{"compound": "coincidence interface of C54 TiSi2(001) with Si-terminated 3C-SiC(111)", "system": "lattice-matched with 3:7 surface cells at a relative rotation of 10.7°, SiC lattice strained 1.6% and 1%, lattice parameters ordered a < b < c", "method": "r2SCAN meta-GGA", "remark": "not checked against measurements; an idealized interface", "work of separation between the interfacial TiSi2 layer and the rest of the TiSi2 [J/m2]": 2.85}